DFT results

compound & symmetry & theory & wavelength (dip in reflectance) [nm] & reflectance (dip in reflectance) [%] \\
\hline
TiPtZn2 & F-43m, No. 216 & DFT (r2SCAN) & 460 & 43 \\
Ti3Nb2Mo & P21/m, No. 11 & DFT (r2SCAN) & 390 & 51 \\